DFT results

Formula; Space group; System; Theory; Theoretical max. energy gap near EF [eV]; Theoretical energy of the lowest unoccupied state relative to the highest occupied state [eV]
β-Ge3N4; P63/m; Ag substituting for Ge, 16.7% Ag; HSE06; 0.942; 0.000